* amorphous In-Ga-Zn oxide (In:Ga:Zn = 1:1:4), O atom (neighbours Zn at 1.93 Å (which has 4 O), Zn at 1.98 Å (5 O), Zn at 1.99 Å (4 O), Zn at 2.10 Å (5 O)), defect-free, quenched sample 5, 1 eV broadening, energy scale calibrated to ZnO's measured peak: r2SCAN with a full core hole (remark: such values missed their lab check; a learned potential made the glass) oxygen K-edge XAS onset (0.25 Mb cross-section threshold) 531.95 eV, O K-edge XAS centroid (528–548 eV) 538.39 eV, O K-edge XANES peak energy (peak 1 of 2) 534.7 eV, O K-edge XAS peak position (peak 2 of 2) 538.0 eV
* GaN(10-10) fully covered with Ga–NH2 and N–H groups (one adsorbate per top-layer Ga or N), band of the N-H stretch of weakly hydrogen-bonded NH bonded to three Ga (one mode per cell) at the reacting site before the step N-H* + SiMe3(NMe2) → N-SiMe3* + HNMe2, 1.0 nm² cell: PBEsol (remark: not checked against measurements; rough, from few k-points) in-plane infrared intensity Ix + Iy per cell 240 km/mol
* wurtzite AlN:Mg (6.25% of cation sites) with compensating N vacancies (2.08% of N sites), stress-free, one quasi-random Al45Mg3N47 cell, lowest unconstrained path found for polarization reversal in 48 formula units: r2SCAN+rVV10 (remark: not checked against measurements) polarisation switching barrier 80.3 meV per formula unit
* amorphous ternary oxide containing indium and gallium in a mole ratio of 1 to 2, Ga atom (bonded to 4 O at 1.86 to 1.94 Å), defect-free, quenched sample 6: r2SCAN (remark: such values missed their lab check; a learned potential made the glass) nuclear quadrupole coupling constant C_Q of ⁷¹Ga 15.4 MHz, EFG tensor asymmetry 0.75
* bare AlN(10-10) surface, ordered monolayer of the alcohol C8H18O (R-OH → RO* + H*, R = octyl, H* on a surface anion): optB88-vdW on rev-vdW-DF2 geometries (remark: this kind of calculation missed its lab check) molecular areal density of lowest energy per molecule (candidates 2.59, 3.24 and 4.32) 3.24 molecules/nm²
* monoclinic hafnia, scandium incorporated on the hafnium sublattice paired with fluorine incorporated on the oxygen sublattice (Sc_{Hf}–F_{O}), charge +1, spin 1/2, on the O site with 3 Hf at a mean 2.08 Å, about C1 symmetry, nucleus: O with 1 Sc at 2.16 Å and 2 Hf at 2.17 to 2.23 Å, with the most spin: HSE06 isotropic ¹⁷O hyperfine constant A_iso -43.7 MHz, anisotropic part b of the ¹⁷O hyperfine interaction (A∥ = a_iso + 2b) -121 MHz, electric quadrupole interaction constant eQV_zz/h of O-17 -14.7 MHz, asymmetry parameter of the electric-field-gradient (EFG) tensor 0.12, Voronoi atomic spin population ρ 0.826 electrons, s contribution to the site's PAW-sphere spin magnetisation 0.011 electrons
* bilayer of BiTeCl (Te-Bi-Cl from the bottom) on BiTeCl (Cl-Bi-Te from the bottom) in AcB CbA stacking, sites lettered from the bottom, anions in capitals: r2SCAN+rVV10 (remark: not checked against measurements) interlayer distance between facing atomic planes 3.395 angstrom, in-plane rigid-layer mode frequency 11.5 cm-1, interlayer breathing mode of rigid layers 23.4 cm-1
* ZrO2 (space group P42/nmc), Be on Zr's site, with the pure elements as reservoirs: HSE06 (remark: a hybrid suits this metal reservoir poorly; not checked against measurements) formation energy E_f of the defect with charge +4 for a Fermi level at the top of the valence band 2.17 eV, formation energy E_f of the defect with charge +3 for a Fermi level at the top of the valence band 3.23 eV, formation energy E_f of the defect with charge +2 for a Fermi level at the top of the valence band 4.67 eV
* amorphous indium gallium zinc oxide with an atomic ratio of In:Ga:Zn = 1:3:2, In atom (with a share of the trapped electrons; neighbours O at 2.09, 2.11 and 2.25 Å; nearest metal Zn at 2.56 Å; 2.18 Å from the defect) at an O vacancy holding one H (charge -1; as H on metal; the missing O was bonded to 2 In, 1 Ga and 1 Zn; nearest metals Ga at 2.1 Å, In at 2.2 Å, Zn at 2.2 Å, In at 2.4 Å and Zn at 3.2 Å): HSE06 on r2SCAN geometries (remark: such values missed their lab check, which had only other elements; a learned potential made the glass; it may ionize in a larger cell; metals trap two of the electrons, and in HSE06 such forms are almost never as stable as charge +1) indium-115 quadrupolar coupling C_Q -375 MHz, EFG tensor asymmetry 0.73
* hydroxylated bixbyite In2O3 (111) bearing 3.4 bridging OH/nm², reaction O-InMe2* + N2O → O-InMe(OMe)* + N2 (oxidant's insertion; following O-H* + InMe3 → O-InMe2* + CH4; the grafted In is bonded to one O and one OH of the surface), 1.78 nm² cell: r2SCAN+rVV10 energy of the slab's highest occupied state with respect to vacuum prior to reaction -5.96 eV, slab LUMO energy relative to vacuum before the reaction step -4.26 eV, surface-normal dipole of the simulation cell at the TS minus that of the surface before reaction (positive outwards) -0.09 e Å, Hirshfeld charge on the reacting In atom in the transition state 0.53 e
* alpha-quartz silica, technetium incorporated on the silicon sublattice (Tc_{Si}), net spin 4 μB at charge -1 and 3 μB at charge -2: HSE06 (remark: such values missed their lab check) reorganisation energy λ for q = -1, starting at the q = -2 equilibrium geometry 1.07 eV, S (q = -1, from the q = -2 geometry) 36, effective phonon energy at charge -1, -1/-2 configuration coordinate 22 meV, reorganisation energy λ for q = -2, starting at the q = -1 equilibrium geometry 1.09 eV, S (q = -2, from the q = -1 geometry) 34, effective phonon energy at charge -2, -1/-2 configuration coordinate 24 meV
* substitutional molybdenum on the tungsten sublattice of an unsupported 2H-WSe2 monolayer at 4% tensile biaxial strain: r2SCAN+rVV10 (remark: a lower bound, as the guest's own compounds aren't counted; not checked against measurements) energy of formation when neutral, tungsten-rich, taking molybdenum from its bcc crystal -0.47 eV, energy of formation when neutral, selenium-rich, taking molybdenum from its bcc crystal -1.95 eV